Simulation summary

## In2AlPdRhPtZr3 [Pm, monoclinic]
r²SCAN+rVV10 results
remark: doubtful: it includes the strain energy of another functional's geometry
energy of mixing from Zr3Rh2PdAlIn2 and Zr3Pt2PdAlIn2 in the Amm2 structure: -8.163 meV/atom